Cd<sub>3</sub>Zn<sub>3</sub>S<sub>2</sub>Te<sub>4</sub> [No. 8], +1% biaxial strain in the (001) plane
functional: LC-ωPBE
calculated direct gap E<sub>g</sub>,dir: 5.919 eV

BaMgPH [No. 186], -1% biaxial strain in the (0001) plane
functional: r²SCAN+D3(BJ)
calculated direct gap E<sub>g</sub>,dir: 1.852 eV